Simulation summary

compound & space group & theory & result \\
\hline
Pt9ZnAl2 & P4/mmm & r2SCAN meta-GGA & Al quadrupolar coupling constant CQ (absolute value) 0.406 MHz; position of the highest-frequency peak in the aluminum NQR spectrum 0.122 MHz \\
TaNbRh2Sn2 & Pm & r2SCAN shifted to the HSE06 gap & static refractive index n(0) 4.24; high-frequency dielectric constant ε∞ 18.0; index of refraction n for 589 nm light 5.83; long-wavelength Δn 0.001; Δn at 589 nm 0.029; lowest photon energy with direct absorption coefficient α_dir ≥ 1 μm⁻¹ 1.82 eV \\
C8H20Br2CoO6 & P-1 & r2SCAN+rVV10 & enthalpy of formation -0.49 eV per atom \\
RaSrMgP2 & Cmc21 & r2SCAN+rVV10 shifted to the HSE06 gap & calculated onset–gap separation (E_onset − E_gap) 0.31 eV; lowest photon energy with direct absorption coefficient α_dir ≥ 10 μm⁻¹ 2.60 eV; α_dir(589 nm) 2.2 per μm; theoretical maximum power conversion efficiency of a 0.5 μm thick solar cell from direct absorption 20.2 % \\